DFT results

Formula, Symmetry, Case, Theory, Remark, Result
Nd3AsSe2, Immm, temperature: 1200, PET-OMat, -, thermal expansion anisotropy (α_max − α_min along the cell axes) from 300 K to 1200 K in MD with a universal potential 0.9 ppm/K
Hf₃ScSi₄, #6, -, r²SCAN, -, rigidity modulus 89 GPa; Young's modulus E 221 GPa
PrSmTe₃, #62, -, r²SCAN, -, "r2SCAN-BTE κ_l ∥ a at 300 K 1.61 W/(m K); lattice thermal conductivity along the b axis at 300 K (BTE, r2SCAN) 2.28 W/(m K); c-axis κ_lat at 300 K from first-principles Boltzmann transport (r²SCAN) 1.37 W/(m K); r2SCAN BTE mean free path Λ_50 at 50% thermal conductivity accumulation at 300 K 14.9 nm; mean κ_lat at 300 K with no phonon–isotope scattering (r2SCAN phonon BTE) 1.79 W/(m K); Γ_4ph/Γ_total of heat-carrying phonons (r2SCAN, 300 K) 7.9 %"
GeMgNa₂O₄, #7, -, r²SCAN, -, atomic volume 13.3 Å³ per atom
Os7B3, P63mc, -, r²SCAN, -, bulk modulus B 366 GPa
Al₄Ba₇Ge₉, #42, -, r²SCAN, -, enthalpy of formation -0.62 eV atom⁻¹
Ga(IO3)3, P63, -, r²SCAN, without LO-TO splitting, highest Γ-point phonon frequency 833 cm^-1
Al₄As₄CdSe, #44, -, r²SCAN, -, rigidity modulus 37 GPa; Young's modulus E 94 GPa
C₄Hf₃Nb, #166, -, r²SCAN, -, TD-DFT optical penetration depth δ_p at λ = 30.4 nm 6.7 nm; TD-DFT optical penetration depth δ_p at λ = 58.4 nm 7.6 nm; R(30.4 nm) from TDDFT 3.23 %; R(58.4 nm) from TDDFT 29.8 %
YCo9Si2, I41/amd, -, "r2SCAN, for the best-conducting or the mean polarisation", above a zero of ε1 at 5.17 eV that is too damped to count, first plasmon energy E_p (best-conducting or mean polarisation) 17.72 eV
trirutile magnesium antimonate, -, -, Boltzmann equation in the hybrid HSE06, -, "fractional contribution of the wave-like channel to κ_ph at T = 300 K (BTE, HSE06 force constants) 0.98 %; κ_ph anisotropy ratio (max/min, 300 K, HSE06-BTE) 1.19; κ_L along the lowest-κ_L direction (HSE06, 300 K) 26.97 W/(m K); mean frequency-normalised phonon linewidth at 300 K from HSE06 Boltzmann transport 0.74 %; HSE06-BTE ⟨κ_l⟩ at 300 K 28.67 W/(m K)"
F₅LiTl₄, #87, -, r²SCAN, -, bulk modulus B 24 GPa
Cu₃Fe₄NdO₁₂, #204, -, Boltzmann equation in r2SCAN+U, -, r2SCAN+U BTE mode-averaged phonon linewidth normalized by frequency at 300 K 1.52 %
Hf3Se2, I4/mmm, -, r2SCAN+D4, -, total magnetic moment per atom 0.00 Bohr magnetons per atom
Ag₂BaS₄Sn, #23, "carriers: holes, per-atom: 0.1", PBEsol, -, "T_c at a hole doping level of 0.1 per atom 1.8 K; superconducting T_c from an anisotropic calculation at a hole concentration of 0.1 per atom 2.3 K; λ_ep (hole-doped, 0.1 h⁺/atom) 0.67; logarithmically averaged phonon frequency ω_ln for hole doping of 0.1 per atom 5.9 meV"
BiMn2O6, P-31m, -, r2SCAN+U, -, computed smallest valence-to-conduction band separation at the same k-point 0.81 eV; computed E_g^SOC 0.45 eV
CuMnNiO₄, #74, -, r2SCAN+U, the magnetic order is undecided, total magnetic moment per atom 0.00 Bohr magnetons per atom
Bi6TiO8(PO4)2, C2, -, r2SCAN+rVV10, -, mass per unit volume 7.98 g/cm^3; decomposition energy ΔE_d (compound minus competing phases) -16 meV per atom; cohesive energy per atom 4.90 eV atom⁻¹
bixbyite indium sesquioxide, #206, -, the Bethe-Salpeter equation (on r2SCAN's bands), -, BSE binding energy of the lowest singlet exciton 0.169 eV; offset above S_1 of the lowest singlet exciton that is not optically dark 169 meV
C₃N₄Zr₈, #12, (0 1 0) surface, r²SCAN, -, surface energy per unit area 1.67 J m-2
Ge₃Y, #63, -, "r2SCAN, from the optical spectrum", -, intraband plasma frequency 5.26 eV
ScZr5N6, C2/m, -, linear response in r2SCAN, -, electron-phonon coupling strength 0.66
CuGaGe₂Y₂, #44, -, r²SCAN, -, atomic volume 20.0 Å³ per atom
HfIrZn, Pnma, (210) surface, r²SCAN, -, vacuum work function 4.35 eV
Cs2SnSe3, C2/m, -, r2SCAN's bands fitted to HSE06's (with spin-orbit coupling), -, bandgap of the input band structure (HSE06 with SOC) 2.75 eV
HfN₆Zr₅, #12, -, "Meep, on r2SCAN", -, wire grid polarizer contrast ratio at 365 nm 0.2 dB; 365 nm transmittance as a wire-grid polarizer 41 %
C₅Y₃, #123, (1 0 1) surface, r²SCAN, -, surface energy per unit area 1.35 J m-2
potassium orthostannate, #2, -, HSE06, -, "lattice thermal conductivity (LTC) along the highest-LTC direction, HSE06-BTE, 300 K 1.44 W/(m K)"
CaCo₂Si₂, #139, "(0 0 1) surface, no spin", r²SCAN, -, surface energy per unit area 1.42 J m-2
NaZnAl, Pnma, -, PBEsol, -, rigidity modulus 26 GPa; Young's modulus E 65 GPa
CuIn₅Te₈, #5, -, r2SCAN+rVV10, -, rigidity modulus 16 GPa; Young's modulus E 42 GPa
MgPRu₂, #63, -, r²SCAN, -, atomic volume 14.3 Å³ per atom